Simulation summary

the transition state of the gas-phase oxidative addition IrH(PF3)3 + CH4 → IrH2(CH3)(PF3)3, singlet path by ωB97X-D3(BJ) => imaginary frequency ν‡ (absolute value) 936 cm⁻¹, Hirshfeld charge of the first reactant fragment -0.03 e
transition state of the gas-phase protolysis Mo(N(CH3)2)4 + CH3CH(CH3)OH → Mo(CH3CH(CH3)O)(N(CH3)2)3 + HN(CH3)2, reaction path with spin multiplicity 1 by ωB97X-D3(BJ) => imaginary frequency ν‡ (absolute value) 840 cm⁻¹, Hirshfeld charge of the first reactant fragment 0.15 e
saddle point for the gas-phase Ti(OH)3Cl + H2O → Ti(OH)4 + HCl protonolysis reaction, reaction path with spin multiplicity 1 by ωB97X-D3(BJ) => imaginary frequency ν‡ (absolute value) 563 cm⁻¹, Hirshfeld charge of the first reactant fragment -0.05 e
transition state of the gas-phase oxidative addition IrCp + H2O → IrHCp(OH), S = 1 pathway by ωB97X-D3(BJ) => imaginary frequency ν‡ (absolute value) 1303 cm⁻¹, Hirshfeld charge of the first reactant fragment 0.03 e, net spin population on the first reactant fragment 1.73
saddle point for the gas-phase TiCl3I + HI → TiCl2I2 + HCl protonolysis reaction, reaction path with spin multiplicity 1 by ωB97X-D3(BJ) => imaginary frequency ν‡ (absolute value) 584 cm⁻¹, Hirshfeld charge of the first reactant fragment -0.05 e
the transition state of the gas-phase protolysis Pt(CH3)I(CO)2 + HI → PtI2(CO)2 + CH4, singlet path by ωB97X-D3(BJ) => imaginary frequency ν‡ (absolute value) 1045 cm⁻¹, bond length d_Pt–H of the additional bond between the two reacting species 1.75 Å, Mayer bond order of the extra platinum–hydrogen bond connecting the two reactant fragments 0.22, Hirshfeld charge of the first reactant fragment 0.27 e
the transition state of the gas-phase protolysis InCp + CH3C(O)OH → In(CH3C(O)O) + CpH, singlet path by ωB97X-D3(BJ) => imaginary frequency ν‡ (absolute value) 1456 cm⁻¹, Hirshfeld charge of the first reactant fragment 0.17 e
the transition state of the gas-phase oxygen transfer CoCl2 + N2O → CoOCl2 + N2, quartet path by ωB97X-D3(BJ) => imaginary frequency ν‡ (absolute value) 1048 cm⁻¹, Hirshfeld charge of the first reactant fragment -0.05 e, net spin population on the first reactant fragment 3.22
saddle point for the gas-phase Si(CH3)4 + HI → SiI(CH3)3 + CH4 protonolysis reaction, reaction path with spin multiplicity 1 by ωB97X-D3(BJ) => imaginary frequency ν‡ (absolute value) 108 cm⁻¹, bond length d_Si–H of the additional bond between the two reacting species 1.87 Å, Mayer bond order of the extra silicon–hydrogen bond connecting the two reactant fragments 0.18, Hirshfeld charge of the first reactant fragment 0.44 e
transition state of the gas-phase abstraction Ru(cod)(CO)3 + OH → Ru(cyclo[CH2CH2CHCHCH2CHCHCH])(CO)3 + H2O, doublet path; cod: 1,5-cyclooctadiene by ωB97X-D3(BJ) => imaginary frequency ν‡ (absolute value) 1265 cm⁻¹, bond length d_Ru–O of the additional bond between the two reacting species 2.61 Å, Mayer bond order of the extra ruthenium–oxygen bond connecting the two reactant fragments 0.31, Hirshfeld charge of the first reactant fragment 0.29 e, net spin population on the first reactant fragment 0.80
the transition state of the gas-phase protolysis SiHCl3 + CH3CH2OH → SiHCl2OCH2CH3 + HCl, singlet path by ωB97X-D3(BJ) => imaginary frequency ν‡ (absolute value) 246 cm⁻¹, Hirshfeld charge of the first reactant fragment -0.25 e
transition state of the gas-phase protolysis Pt(CH3)2Cp(OH) + H2O → Pt(CH3)Cp(OH)2 + CH4, reaction path with spin multiplicity 1 by ωB97X-D3(BJ) => imaginary frequency ν‡ (absolute value) 1053 cm⁻¹, bond length d_Pt–H of the additional bond between the two reacting species 1.84 Å, Mayer bond order of the extra platinum–hydrogen bond connecting the two reactant fragments 0.15, Hirshfeld charge of the first reactant fragment 0.16 e
the transition state of the gas-phase oxidative addition Co(CH2CHCH2)(CO)2 + CH3CH2I → Co(CH2CHCH2)(C2H5)I(CO)2, singlet path by ωB97X-D3(BJ) => imaginary frequency ν‡ (absolute value) 408 cm⁻¹, Hirshfeld charge of the first reactant fragment -0.04 e
first-order saddle point on the gas-phase ligand-exchange pathway from ReF6 + Al(C2H5)3 to Re(C2H5)F5 + Al(C2H5)2F, on the doublet potential energy surface by ωB97X-D3(BJ) => imaginary frequency ν‡ (absolute value) 135 cm⁻¹, Hirshfeld charge of the first reactant fragment 0.14 e, net spin population on the first reactant fragment 0.97
the transition state of the gas-phase insertion MoBr4 + SiF2 → Mo(SiBrF2)Br3, triplet path, step 2 of 2 by ωB97X-D3(BJ) => imaginary frequency ν‡ (absolute value) 22 cm⁻¹, Hirshfeld charge of the first reactant fragment -0.01 e, net spin population on the first reactant fragment 1.92
the transition state of the gas-phase addition MoOCl3 + SiH2Cl2 → Mo(SiH2ClO)Cl4, doublet path by ωB97X-D3(BJ) => imaginary frequency ν‡ (absolute value) 167 cm⁻¹, Hirshfeld charge of the first reactant fragment 0.03 e, net spin population on the first reactant fragment 0.98
the transition state of the gas-phase silylation Ir(EtCp)(CO)2 + SiH4 → Ir(SiH3)(CO)2 + EtCpH, singlet path, step 1 of 2; EtCpH: 1-ethylcyclopentadiene by ωB97X-D3(BJ) => imaginary frequency ν‡ (absolute value) 104 cm⁻¹, bond length d_Ir–H of the additional bond between the two reacting species 1.88 Å, Mayer bond order of the extra iridium–hydrogen bond connecting the two reactant fragments 0.18, Hirshfeld charge of the first reactant fragment 0.01 e
transition state of the gas-phase ligand exchange Hf(N(CH3)2)3Cp + SiH2Cl2 → Hf(N(CH3)2)2CpCl + SiH2ClN(CH3)2, reaction path with spin multiplicity 1 by ωB97X-D3(BJ) => imaginary frequency ν‡ (absolute value) 80 cm⁻¹, bond length d_Hf–Si of the additional bond between the two reacting species 2.96 Å, Mayer bond order of the extra hafnium–silicon bond connecting the two reactant fragments 0.21, bond length d_Hf–H of the additional bond between the two reacting species 2.08 Å, Mayer bond order of the extra hafnium–hydrogen bond connecting the two reactant fragments 0.34, Hirshfeld charge of the first reactant fragment 0.15 e
the transition state of the gas-phase protolysis WO(CH3O)F3 + CH3OH → WO(CH3O)2F2 + HF, singlet path by ωB97X-D3(BJ) => imaginary frequency ν‡ (absolute value) 566 cm⁻¹, Hirshfeld charge of the first reactant fragment -0.11 e
transition state of the gas-phase oxidative addition Ir(MeCp) + H2S → IrH(MeCp)(SH), reaction path with spin multiplicity 1 by ωB97X-D3(BJ) => imaginary frequency ν‡ (absolute value) 188 cm⁻¹, Hirshfeld charge of the first reactant fragment -0.15 e
first-order saddle point on the gas-phase ligand-exchange pathway from Co(CH2CHCH2)(CO)3 + Al(C2H5)3 to Co(C2H5)(CO)3 + Al(CH2CHCH2)(C2H5)2, reaction step 1 of 2 on the singlet potential energy surface by ωB97X-D3(BJ) => imaginary frequency ν‡ (absolute value) 44 cm⁻¹, Hirshfeld charge of the first reactant fragment 0.19 e
the transition state of the gas-phase abstraction WH2Cp2 + O → WHCp2 + OH, triplet path by ωB97X-D3(BJ) => imaginary frequency ν‡ (absolute value) 1119 cm⁻¹, bond length d_W–O of the additional bond between the two reacting species 1.89 Å, Mayer bond order of the extra tungsten–oxygen bond connecting the two reactant fragments 1.40, Hirshfeld charge of the first reactant fragment 0.34 e, net spin population on the first reactant fragment 1.39
first transition state of Sc-O bond breaking in the aqueous etching of Sc2O3 by HCl (modeled with the Sc(OH)2(H2O)-OSc(OH)2(H2O) cluster), 3 further explicit waters, etchant at 1 mol/L, its parts already together, a path on which the metal first binds the new group; at this point: Sc-Cl forms by B3LYP-D4/C-PCM => imaginary frequency (absolute value) 86 cm⁻¹, internuclear distance of the nascent Sc–Cl bond 3.214 Å
the transition state of the gas-phase protolysis GeCl4 + CH3SH → GeCl3SCH3 + HCl, singlet path by ωB97X-D3(BJ) => imaginary frequency ν‡ (absolute value) 593 cm⁻¹, Hirshfeld charge of the first reactant fragment -0.31 e
transition state of the gas-phase oxygen transfer TaHCp2 + N2O → TaH(O)Cp2 + N2, reaction path with spin multiplicity 1 by ωB97X-D3(BJ) => imaginary frequency ν‡ (absolute value) 221 cm⁻¹, Hirshfeld charge of the first reactant fragment -0.07 e
transition state of the gas-phase protolysis MoCp2Cl2 + HCOOH → Mo(HCOO)CpCl2 + CpH, S = 1 pathway by ωB97X-D3(BJ) => imaginary frequency ν‡ (absolute value) 1414 cm⁻¹, Hirshfeld charge of the first reactant fragment 0.04 e, net spin population on the first reactant fragment 1.92
saddle point for the gas-phase BH2CH3 + H2 → BH3 + CH4 protonolysis reaction, reaction path with spin multiplicity 1 by ωB97X-D3(BJ) => imaginary frequency ν‡ (absolute value) 1130 cm⁻¹, bond length d_B–H of the additional bond between the two reacting species 1.25 Å, Mayer bond order of the extra boron–hydrogen bond connecting the two reactant fragments 0.34, Hirshfeld charge of the first reactant fragment -0.11 e
transition state of the gas-phase silylation Pt(MeCp)(CH3)3 + Si2Cl6 → Pt(SiCl3)(MeCp)(CH3)2 + SiCl3CH3, reaction path with spin multiplicity 1 by ωB97X-D3(BJ) => imaginary frequency ν‡ (absolute value) 47 cm⁻¹, bond length d_H–Si of the additional bond between the two reacting species 2.65 Å, Mayer bond order of the extra hydrogen–silicon bond connecting the two reactant fragments 0.13, Hirshfeld charge of the first reactant fragment 0.62 e
TS of the silylation WOF4(g) + SiHCl3(g) → WO(SiCl3)F3(g) + HF(g), reaction path with spin multiplicity 1 by ωB97X-V => imaginary frequency ν‡ (absolute value) 1152 cm⁻¹, bond length d_W–H of the additional bond between the two reacting species 2.00 Å, Mayer bond order of the extra tungsten–hydrogen bond connecting the two reactant fragments 0.19, Hirshfeld charge of the first reactant fragment -0.08 e
the transition state of the gas-phase protolysis GeCl3I + HI → GeCl2I2 + HCl, singlet path by ωB97X-D3(BJ) => imaginary frequency ν‡ (absolute value) 538 cm⁻¹, Hirshfeld charge of the first reactant fragment 0.03 e
first transition state in the aqueous cleavage of the Al-O bond of Al(OH)2(H2O)-OSi(OH)3 (a cluster model of a silicate of Al) by oxalic acid, 3 further explicit waters, etchant at 1 mol/L, a path on which the metal first binds the new group; at this point: Al-O forms by B3LYP-D4/C-PCM => imaginary frequency (absolute value) 92 cm⁻¹
the transition state of the gas-phase protolysis Pt(CH3)2(cod) + CH3CH(CH3)OH → Pt(CH3CH(CH3)O)(CH3)(cod) + CH4, singlet path; cod: 1,5-cyclooctadiene by ωB97X-D3(BJ) => imaginary frequency ν‡ (absolute value) 1382 cm⁻¹, Hirshfeld charge of the first reactant fragment 0.18 e